Simulation summary

Compound  Case  Theory  Solute-to-nearest-Ru distance for the Ta solute [Å]  net Bader charge of the Ta solute [e]  V$_{Vor}$(Ta solute) [Å3]
Ta at the (10$\bar{1}$1)[1$\bar{2}$10] symmetric tilt grain boundary of hcp Ru  most stable site, one solute atom per 0.66 nm²  r²SCAN  2.64  1.41  14.6